DFT results

stannite CuMn2InSe4, uniaxial strain ε = -0.5% along [110] by LC-ωPBE -> net magnetic moment 0.0 μB per atom
Nb8CuNi3Ag12 [R-3m] by DFT (r2SCAN) -> net magnetic moment 0.6 μB per atom
HfNiSiAs [P4/nmm] by DFT (r2SCAN) -> net magnetic moment 0.1 μB per atom
Fe3Pd3Pt2Ni2 [Pm], shear strain of +3.6% between the [100] and [010] directions by DFT (PBEsol) -> net magnetic moment 1.2 μB per atom
NpRh2Ge2 [I4/mmm], uniaxial strain ε = +1.5% along [001] by hybrid DFT (HSE06) -> net magnetic moment 0.9 μB per atom
Ti4MnAu3 [P4/mmm] by hybrid DFT (HSE06) -> net magnetic moment 0.2 μB per atom
MnSe5F [P1] by hybrid DFT (HSE06) -> net magnetic moment 0.7 μB per atom
Pt6Mn5Fe [C2/m] by BEEF-vdW -> net magnetic moment 1.9 μB per atom